Calculated properties

α-quartz germanium oxide (P3121), S on the O site (SO), charge +1, spin 1/2, about C1 symmetry, nucleus: O with 2 Ge at 1.74 to 1.75 Å, 2.98 Å from the atom with the most spin | PBEsol on HSE06 geometries (remark: a lower, rearranged state exists) | isotropic ¹⁷O hyperfine coupling a -8.36 MHz | axial ¹⁷O hyperfine coupling b (A∥ = a + 2b) -7.54 MHz | quadrupole coupling eQVzz/h of ¹⁷O -7.00 MHz | net spin on the atom (in its Voronoi cell) 0.048 electrons
Ti dopant at the coincidence-site-lattice interface between Ir(111) and two stacked graphene sheets, solute density one per 0.83 nm², 13:16 coincidence cell, 13.9° rotation, graphene strained by -0.5% and -0.5% | rev-vdW-DF2 (remark: the same calculation in r2SCAN missed its lab check; an idealized interface, with no sites tried inside the graphene) | Rice-Wang change in the work of separation per solute atom (negative if embrittling) (solute on the Ir fracture surface) 0.00 eV